Simulation summary

monoclinic Gd₂Mo₂C₃ [C2/m] | r2SCAN | formation energy per atom: -0.4 eV/atom
cubic Cu₃AuZn₄ [Im3̄m] | r2SCAN | formation energy per atom: -0.1 eV/atom
Na2In2GeS6 [Fdd2] | r2SCAN+rVV10 | formation energy per atom: -0.9 eV/atom
Th7Ru3 [P63mc] | r2SCAN | formation energy per atom: -0.4 eV/atom; vs lab value: formation enthalpy = -505.4 kJ/mol (hexagonal, 298 K)
monoclinic NiMn₂Cl₆ [P2/m] | r2SCAN+U | formation energy per atom: -1.4 eV/atom
cubic CaGd₂ [Fd3̄m] | PBE | formation energy per atom: 0.1 eV/atom
BiMgS2Br [C2/m] | r2SCAN | formation energy per atom: -1.1 eV/atom
monoclinic Ag₂VO₄ [C2/m] | r2SCAN+U | formation energy per atom: -1.3 eV/atom